DFT results

r²SCAN+rVV10 predicts that Al₄Ga₂MgN₈Si (Pm) has a K_0 of 202 GPa.

r²SCAN+rVV10 predicts that As₂Mg₂Sn (P-3m1) has a K_0 of 57 GPa.

r²SCAN+rVV10 predicts that CsDySb₂Te₅ (Pnma) has a K_0 of 29 GPa.

r2SCAN gives B₂CoFe₅ (Pmmn) a K_0 of 211 GPa.

r2SCAN predicts that AuCHf₂ (P6₃/mmc) has a K_0 of 169 GPa.

r2SCAN gives Mg₂OSe (Pmmn) a K_0 of 90 GPa.

r²SCAN+rVV10 predicts that BiCs₃Te₃ (C2/c) has a K_0 of 13 GPa.

r2SCAN gives Be₇N₆Si (P-4m2) a K_0 of 217 GPa.

r2SCAN gives Cs₂Hg₃SiTe₆ (C2/c) a K_0 of 19 GPa.

r2SCAN gives Li2SiSb (P4/mmm) a K_0 of 48 GPa.

r2SCAN predicts that Lu4Cu3ZnSn4 (P-43m) has a K_0 of 85 GPa.

PBEsol predicts that CoNiV₂ (P4/mmm) has a K_0 of 239 GPa.

r²SCAN+D4 predicts that As₈Se₃Si₆ (P31m) has a K_0 of 30 GPa.

r2SCAN predicts that NaPZn (P4/nmm) has a K_0 of 49 GPa.

r2SCAN gives MgMo6O12 (R-3) a K_0 of 120 GPa.

r2SCAN gives Cu₂Ge₂Y (I4/mmm) a K_0 of 111 GPa.

r2SCAN gives CdSiTe₄Tl₂ (I-42m) a K_0 of 24 GPa.

r2SCAN predicts that PtSnO4 (I4/m) has a K_0 of 60 GPa.

r2SCAN gives NdDyBiO4Br (P4mm) a K_0 of 59 GPa.

r²SCAN+rVV10 predicts that Ge₂HfN₄ (P-3m1) has a K_0 of 122 GPa.

r2SCAN gives MoN₄Sc₂ (Fd-3m) a K_0 of 209 GPa.

r2SCAN gives Al₇O₂₃P₅ (C2) a K_0 of 43 GPa.

r2SCAN predicts that AlB₂MoW (Cmcm) has a K_0 of 262 GPa.

r2SCAN gives GaN₃Zr₄ (P6₃/mmc) a K_0 of 194 GPa.

r2SCAN gives Ga₂Sc (Imma) a K_0 of 90 GPa.

r2SCAN gives ordered Cd₀.₇₅Zn₀.₂₅S (I-42m) a K_0 of 65 GPa.

r2SCAN predicts that AgB₂CuSe₄ (I-4) has a K_0 of 88 GPa.

r2SCAN gives Ba16Ga8TaNb7O48 (Fm-3m) a K_0 of 170 GPa.

r2SCAN predicts that beta-iron tetraphosphide (C2/c) has a K_0 of 147 GPa.

PBEsol predicts that MoO₈Re₃ (P2) has a K_0 of 292 GPa.

r2SCAN predicts that Cu₂RbTe₄V (Ama2) has a K_0 of 19 GPa.

PBEsol gives AuN₃Y₄ (R-3m) a K_0 of 132 GPa.